DFT results

## RbCoCl₃ (rubidium cobalt chloride) (space group P4/mmm)
r2SCAN linear response, mean field results
molecular-field Néel point from a linear-response calculation: 473 K